First-principles data

| formula | symmetry | system | functional | PCE under a 450 nm laser [%] | open-circuit voltage under 450 nm laser illumination [V] | short-circuit responsivity under a 450 nm laser [mA/W] | J–V curve fill factor at a laser wavelength of 450 nm [%] |
|---|---|---|---|---|---|---|---|
| defect chalcopyrite Al₂ZnTe₄ | - | light: 450, lifetime: 1, gap: HSE06, bands: semilocal | a photovoltaic cell's simulation (drift-diffusion, with HSE06's gap and AMSET on r2SCAN's bands) | 50.6 | 1.69 | 356 | 84 |
| AlZn₂LiTe₄ | I4̄2m, #121 | light: 450, lifetime: 1, gap: HSE06, bands: semilocal | a photovoltaic cell's simulation (drift-diffusion, with HSE06's gap and AMSET on r2SCAN's bands) | 59.5 | 1.92 | 359 | 86 |